First-principles data

Q: What does PBEsol on r2SCAN geometries give for Ta_Si in trimolybdenum silicide in Pm-3n (rich limits set by the pure elements or spontaneous vacancies, ignoring other compounds) (remark: not checked against measurements)?
A: The dissolution energy of Ta from bulk Ta (Mo-rich) is 0.69 eV and the dissolution energy of Ta from bulk Ta (Si-rich) is 2.17 eV.

Q: What does PBEsol on r2SCAN geometries give for Cd_Hf in hafnium(IV) carbide in Fm-3m (remark: not checked against measurements)?
A: The Cd impurity formation energy, referenced to bulk Cd and bulk Hf is 7.31 eV.